formula & space group & system & functional & result \\
\hline
2H-SiGe & - & (10-10)-oriented surface, 16.9-Å-thick slab passivated with hydrogen & r²SCAN & ionization potential 4.44 eV \\
PdNiTe4 & C2/m, monoclinic & - & GGA-PBE & theoretical bandgap 0.00 eV \\
Pt2GeSi & Pmn2_1, orthorhombic & - & GGA-PBEsol & volume 15.5 Å³ per atom \\
Nb3CN2 & P-6m2, hexagonal & neutral vacancy on the N sublattice (V_N), calculated in a cell of 24 atoms & SCAN & D(E) averaged from about 0.4 eV below to about 0.4 eV above EF 0.355 states/eV per atom \\